Calculated properties

formula; space group; functional; result
Ti8Nb; P6/mmm; DFT (PBEsol); bulk modulus B 126 GPa
SnAs4O12; Pbcn; r2SCAN meta-GGA; "G 11 GPa; modulus of elasticity 26 GPa"
Ti2Ta3Mo4; P-3m1; the Boltzmann equation for a metal (r2SCAN, scaled by Ziman's formula, with PBEsol's spin-orbit correction); phonon contribution to the resistivity at 77 K from Ziman's formula with the r2SCAN functional and any spin-orbit coupling (SOC) correction 4.64 μΩ·cm
RbSbTeO6; Imma; HSE06 hybrid DFT; lattice thermal conductivity along the most conductive direction at 300 K from the Boltzmann transport equation with HSE06 4.07 W/mK
PrAlGeH; P4/nmm; Meep, on r2SCAN; "ER of the wire-grid polarizer (WGP) at 193 nm 10.3 dB; WGP transmission T (λ = 193 nm) 28 %"
CaLa2In3; P-3m1; anisotropic Eliashberg theory in r2SCAN; anisotropic Migdal–Eliashberg critical temperature T_c (r²SCAN, SOC-corrected where applicable) 1.1 K
LaNbGe3; P63/mmc; r2SCAN+rVV10; "G 70 GPa; modulus of elasticity 174 GPa"
Ba2Zr7O16; R-3; r2SCAN+rVV10; "G 88 GPa; modulus of elasticity 229 GPa"